First-principles data

reaction Al(C2H5)2(EtCp)* → Al(C2H5)(EtCp)* + C2H5* on Al/Ni-terminated NiAl(110)
functional: rev-vdW-DF2
remark: the path may not begin at the reactant's pose
breaking Al-C bond distance at the TS: 2.59 Å
magnitude of the TS imaginary frequency with the slab atoms held fixed: 54 cm-1
total net Bader charge of the adsorbed species in the TS geometry: -0.18 e
change in forward activation energy on including zero-point energy: 0.02 eV